- PbSiC2 (P-4m2): r2SCAN+rVV10 hole mass (harmonic mean over directions) 0.248 m_e
- PbMg7Se6Te2 (Amm2), -2.4% uniaxial strain along [001]: DFT-PBEsol hole mass (harmonic mean over directions) 2.139 m_e, energy relative to the unstrained cell 0.895 meV/atom, uniaxial stress, positive in tension -0.389 GPa
- WMoS4 (Pm): DFT (LDA) hole mass (harmonic mean over directions) 0.666 m_e
- ordered Sn0.25Ge0.25Si0.5O2 (Pmmm): optB86b-vdW hole mass (harmonic mean over directions) 1.433 m_e
- ordered Mg0.25Zn0.75O (R3m), +3% uniaxial strain along [1-100], other dimensions held: DFT-PBEsol hole mass (harmonic mean over directions) 0.530 m_e, energy relative to the unstrained cell 6.686 meV/atom, uniaxial stress, positive in tension 6.265 GPa
- MgAl2SiO6 (P-3m1): optB88-vdW hole mass (harmonic mean over directions) 1.300 m_e
- GaIn3Sc3N7 (R3m), +2.25% biaxial strain in the (0001) plane: DFT-PBEsol hole mass (harmonic mean over directions) 0.473 m_e, mean in-plane stress, positive in tension 9.214 GPa
- PbGeO2 (P4/nmm): DFT (LDA) hole mass (harmonic mean over directions) 1.255 m_e
- B4AlNAs4 (R3m): BLYP hole mass (harmonic mean over directions) 0.325 m_e
- vacancy-ordered double perovskite rubidium hexachlorotellurate(IV), -3.6% biaxial strain in the (001) plane, other dimensions held: AM05 hole mass (harmonic mean over directions) 1.705 m_e, energy relative to the unstrained cell 6.277 meV/atom, mean in-plane stress, positive in tension -0.989 GPa
- TaSr2ScO6 (Pmm2): r2SCAN+rVV10 (remark: doubtful) hole mass (harmonic mean over directions) 1.463 m_e
- HfMgSi2O7 (C2), +1.2% biaxial strain in the (010) plane: r2SCAN+D3(BJ)-ATM (remark: doubtful) hole mass (harmonic mean over directions) 2.493 m_e